- 4H-SiC (space group P63mc), Ta_{i}, 4H polytype, charge +2, spin 1/2, about Cs symmetry, nucleus: C with 4 Si at 1.88 to 1.89 Å, 4.61 Å from the atom with the most spin, mean of 2 alike: HSE A_iso(¹³C) 7.39 MHz, anisotropic ¹³C HFC A_aniso (A∥ = A_iso + 2A_aniso) 0.70 MHz, site spin magnetisation (Voronoi-cell integration) 0.007 electrons, s-projected spin magnetization within the atom's PAW sphere 0.001 electrons, atomic p spin population ρp (PAW sphere) 0.003 electrons
- cubic C (space group Fd-3m), Ga_{C}, charge +1, spin 1, about C3v symmetry, nucleus: C with 3 C at 1.51 Å and 1 Ga at 1.76 Å, 2.95 Å from the atom with the most spin: r²SCAN on HSE06 geometries (remark: probably depends on the cell's size; in a test radical the isotropic part was over 25% off the all-electron value) A_iso(¹³C) -2.67 MHz, anisotropic ¹³C HFC A_aniso (A∥ = A_iso + 2A_aniso) -0.69 MHz